First-principles data

- Pt5Ni4 (C2/m, no. 12), (001)-oriented surface, 15.1 Å film: r²SCAN electronic density of states near the Fermi level (within about 0.2 eV) 1.061 states/eV per atom, spin polarisation near the Fermi level -51.93 %, largest local spin magnetic moment μ_spin 1.014 μ_B
- MgSc4AgZn2 (R-3m, no. 166), (11-20)-oriented surface, 9.6 Å film: r²SCAN electronic density of states near the Fermi level (within about 0.2 eV) 0.987 states/eV per atom
- GeBiTe3 (P21/m, no. 11): MS-B86bl electronic density of states near the Fermi level (within about 0.2 eV) 0.510 states/eV per atom
- Zr2TiGe2 (P4/mbm): OFR2 electronic density of states near the Fermi level (within about 0.2 eV) 0.969 states/eV per atom
- L12 Pd3Ag: BEEF-vdW electronic density of states near the Fermi level (within about 0.2 eV) 1.042 states/eV per atom
- ScNiAl2, (001) thin film, about 13 Å thick, with Sn for the outermost Al: SCAN+rVV10 (remark: doubtful: the average over energy may be far from the value at the Fermi level itself, and can even change the other way) electronic density of states near the Fermi level (within about 0.2 eV) 0.699 states/eV per atom
- Cu7Al (R-3m), (11-20) surface, 6.4 Å film: r²SCAN electronic density of states near the Fermi level (within about 0.2 eV) 0.286 states/eV per atom
- BaIn2Ga2 (I4/mmm, no. 139): r²SCAN electronic density of states near the Fermi level (within about 0.2 eV) 0.219 states/eV per atom
- PdNiAuIn2 (P3m1, no. 156): BEEF-vdW electronic density of states near the Fermi level (within about 0.2 eV) 0.424 states/eV per atom
- AgCrTe2 (R-3m, no. 166), (11-20)-oriented surface, 7.9 Å film: DFT-LDA (remark: doubtful) electronic density of states near the Fermi level (within about 0.2 eV) 0.220 states/eV per atom
- LaIrAl2 (Cmcm, no. 63): OFR2 electronic density of states near the Fermi level (within about 0.2 eV) 0.703 states/eV per atom
- Pd2CuIn (P3m1): HSE electronic density of states near the Fermi level (within about 0.2 eV) 0.319 states/eV per atom, avg. Fermi velocity v_F 8.046 10⁵ m/s
- BaLa2Co (R3m): HSE electronic density of states near the Fermi level (within about 0.2 eV) 0.807 states/eV per atom, avg. Fermi velocity v_F 3.691 10⁵ m/s
- RbO2F2 (C2/m): optB86b-vdW electronic density of states near the Fermi level (within about 0.2 eV) 0.863 states/eV per atom
- Zr6N5 (C2/m, no. 12), (110)-oriented surface, 13.9 Å film: r2SCAN+SOC electronic density of states near the Fermi level (within about 0.2 eV) 0.429 states/eV per atom
- Sc2HfIn (P4/mmm): HSE03+SOC electronic density of states near the Fermi level (within about 0.2 eV) 0.828 states/eV per atom, avg. Fermi velocity v_F 3.563 10⁵ m/s
- Ba2CaIn2Sb4 (C2/m, no. 12), (010)-oriented surface, 5.1 Å film: GGA-PBEsol (remark: doubtful) electronic density of states near the Fermi level (within about 0.2 eV) 0.373 states/eV per atom
- Rh4PdGa5 (P4/mmm, no. 123), (101)-oriented surface, 11.6 Å film: DFT-LDA electronic density of states near the Fermi level (within about 0.2 eV) 0.468 states/eV per atom
- Hf2ZrIn3 (Cmmm), (010) surface, 13.1 Å film: GGA-PBEsol electronic density of states near the Fermi level (within about 0.2 eV) 0.686 states/eV per atom
- VPd2Au (R3m, no. 160), (11-20)-oriented surface, 8.3 Å film: GGA-PBEsol electronic density of states near the Fermi level (within about 0.2 eV) 0.913 states/eV per atom
- YPd6Zn5 (Cmmm, no. 65), (010)-oriented surface, 12.3 Å film: HSE electronic density of states near the Fermi level (within about 0.2 eV) 0.321 states/eV per atom
- RhNiZn2 (Fm-3m, no. 225), (110)-oriented surface, 8.2 Å film: r²SCAN electronic density of states near the Fermi level (within about 0.2 eV) 0.498 states/eV per atom
- CaMgIn (Pnma, no. 62), (100)-oriented surface, 7.7 Å film: GGA-PBEsol electronic density of states near the Fermi level (within about 0.2 eV) 0.617 states/eV per atom
- FePt4Pd, (101) thin film, about 11 Å thick, with Co for the outermost Pt: GGA-PBEsol electronic density of states near the Fermi level (within about 0.2 eV) 1.247 states/eV per atom, spin polarisation near the Fermi level -29.60 %, largest local spin magnetic moment μ_spin 2.998 μ_B